CHGNet 0.3.0+D3(BJ) (machine-learned potential) predicts that tetragonal Ag5BrI4 (I4/mmm, #139) ((110)-plane biaxial strain: +1%) has a volume per atom of 26.9 A^3/atom.